First-principles data

formula; symmetry; case; method; remark; calculated Eg^dir [eV]
KYbO2; R-3m; on the lattice of RbYbO2; DFT-HSE06; 4f levels left out; 5.013